Simulation summary

With PBEsol, we obtain for a Nb_Ti× center (next to 8 Si and 4 Ti) in NbTi₃Si₄ (Pmmm, #47) (calculated in a cell of 32 atoms) a density of states within about 0.4 eV of the Fermi level of 0.603 states/eV per atom.